We ran HSE06 on Ba$_{23}$Pb(BO$_{3}$)$_{8}$P$_{8}$ in P3m1 and found that its computed band gap including spin-orbit coupling is 2.17 eV.
When magnesium cadmium oxide (Mg$_{15}$CdO$_{16}$) in Cmmm is calculated with HSE06, the computed band gap including spin-orbit coupling is 5.50 eV, the D$_{calc}$ is 3.99 g/cm3 and the energy above the lowest-energy combination of other phases is 23 meV/atom.
When Sr4HfTi2O10 in P21 is calculated with HSE06, the computed band gap including spin-orbit coupling is 4.01 eV, the D$_{calc}$ is 5.82 g/cm3 and the energy above the lowest-energy combination of other phases is 20 meV/atom.
When aluminum tungsten telluride (AlW$_{3}$Te$_{6}$) in Imm2 is calculated with HSE06, the computed band gap including spin-orbit coupling is 1.07 eV.
When nickel osmium arsenide (NiOs$_{15}$As$_{32}$) in C2/m is calculated with HSE06, the computed band gap including spin-orbit coupling is 1.15 eV.
We ran HSE06+D3 on TlAl$_{7}$P$_{8}$S$_{32}$ in P$\bar{4}$ and found that its computed band gap including spin-orbit coupling is 3.09 eV and its energy above the lowest-energy combination of other phases is 23 meV/atom.
When Y12AuTa3O28 in P2 is calculated with r2SCANh, the computed band gap including spin-orbit coupling is 2.65 eV, the D$_{calc}$ is 6.46 g/cm3 and the energy above the lowest-energy combination of other phases is 19 meV/atom.
When Rb$_{17}$Na$_{6}$InAl$_{8}$F$_{48}$ in R3m is calculated with HSE06, the computed band gap including spin-orbit coupling is 6.27 eV.